Simulation summary

PBE+D3 run on SnGeSi2O8 (space group Imm2, #44), neutral silicon vacancy (V(Si)) (site 1 of 2), 36-atom supercell, elemental reference states (remark: doubtful: it includes the strain energy of another functional's geometry) finished: formation energy = 13.7 eV
PBE+D3 run on In5GaAs2P4 (space group P1) finished: electron effective mass = 0.04 electron masses